DFT results

According to r2SCAN+rVV10, C10H11BrN3O3Re [#2] has an electrons per atom (filled shells, N 2p) of 3.4, a band centre from the valence band top (filled shells, N 2p) of -5.71 eV, an electrons per atom (filled shells, H 1s) of 0.6, a band centre from the valence band top (filled shells, H 1s) of -5.58 eV, an electrons per atom (filled shells, Br 4p) of 5.6 and a band centre from the valence band top (filled shells, Br 4p) of -1.40 eV.
At the DFT (r2SCAN) level, PtTe [#63] shows an interband ε2 (3 eV) of 10 and an interband ε2 (5 eV) of 9.4.
At the r2SCAN+rVV10 level, ordered Mg0.5Hg0.5Se [#8] shows an elastic constant (C11) of 79.7 GPa, an elastic constant (C12) of 35.5 GPa, an elastic constant (C13) of 38.8 GPa, an elastic constant (C22) of 77.4 GPa, an elastic constant (C23) of 43.8 GPa and an elastic constant (C33) of 68.3 GPa.
At the r2SCAN+rVV10 level, La5P4S [#139] (remark: metallic, and in good metals electrons carry most of the heat) shows a bulk over shear modulus of 1.67, a longitudinal sound speed of 5.27 km/s, a transverse sound speed of 3.04 km/s, a mean sound speed of 3.38 km/s, a Debye temperature of 334 K and a minimum lattice thermal conductivity of 0.70 W/(m K).